DFT results

1. Zr(BO3)F in Pmma, No. 51: HSE06 hybrid DFT calculated E_g 5.25 eV
2. HfSb2S5 in C2/m, No. 12: HSE06 hybrid DFT calculated E_g 2.21 eV
3. BaYCuTe3 in Cmcm, No. 63: HSE06 hybrid DFT calculated E_g 1.23 eV
4. Ba2Sr2Ti3GeO12 in R-3m, No. 166: DD-RSH-CAM with spin-orbit coupling calculated E_g 4.63 eV